Computed values

formula & system & functional & remark & segregation energy from the tenth atomic layer to the second atomic layer (negative if favourable) [eV] & segregation energy from the tenth atomic layer to the fourth atomic layer (negative if favourable) [eV] & segregation energy from the tenth atomic layer to the sixth atomic layer (negative if favourable) [eV] & segregation energy from the tenth atomic layer to the eighth atomic layer (negative if favourable) [eV] \\
\hline
H-covered 2×2 InP(001) surface & neutral Mg atom on In's site, one H on each dimer, 1.39 nm² cell & r2SCAN+rVV10 & this method missed its lab check; a carrier lies partly on the slab's underside & -0.27 & -0.26 & -0.04 & -0.03 \\
H-covered InP(001)-2×2 & neutral Al atom on In's site, one H on each dimer, 1.39 nm² cell & RPBE//r2SCAN+rVV10 & r2SCAN+rVV10 missed its lab check & 0.09 & -0.21 & 0.00 & -0.05 \\